DFT results

When Mo(C₂H₅)Cl₃* dissociation to Mo(C₂H₄)Cl₃* + H* at the (110) surface of molybdenum is calculated with harmonic transition-state theory on r²SCAN+rVV10//rev-vdW-DF2 (remark: the same calculation in rev-vdW-DF2 missed its lab check on barriers; a bond is so stretched that an adsorbate may be little more than its pieces), the log10 k_fwd (s⁻¹) at 200 °C is 8.8, the log10 k_fwd (s⁻¹) at 300 °C is 9.5 and the log10 k_fwd (s⁻¹) at 400 °C is 10.1. We ran harmonic transition-state theory on RPBE//rev-vdW-DF2 on the CH₃C(O)CHC(CH₂)O* + O* → CH₂C(O)CHC(CH₂)O* + OH* step on the (0001) surface of Ru (remark: the barrier may be too low, as DFT didn't follow the whole path) and found that its log₁₀(k1/s⁻¹), forward step, per site with θ = 1 for each adsorbed reactant, T = 200 °C is 1.9, its log₁₀(k1/s⁻¹), forward step, per site with θ = 1 for each adsorbed reactant, T = 300 °C is 3.8, its log₁₀(k1/s⁻¹), forward step, per site with θ = 1 for each adsorbed reactant, T = 400 °C is 5.1 and its log10 of the reverse rate coefficient in s⁻¹ per surface site at 300 °C, for unit coverages of the reacting species is 5.6. When the reaction RhO(acac)* → Rh(acac)* + O* on Rh(111) (acac: acetylacetonate) is calculated with harmonic transition-state theory on optB88-vdW//rev-vdW-DF2 (remark: the same calculation in rev-vdW-DF2 missed its lab check on barriers), the log10 k_fwd (s⁻¹) at 200 °C is 7.8, the log10 k_fwd (s⁻¹) at 300 °C is 8.8, the log10 k_fwd (s⁻¹) at 400 °C is 9.5 and the log10 of the reverse rate coefficient in s⁻¹ per surface site at 300 °C, for unit coverages of the reacting species is 10.8.